Calculated properties

r²SCAN gives nickel at the Σ9 (114)[1-10] symmetric tilt grain boundary in fcc copper (solute at the most compressed Cu site of the GB, 1 atom per 1.08 nm²) (remark: this method missed its lab check) a segregation energy from a substitutional site in bulk Cu (negative if bound) of 0.02 eV.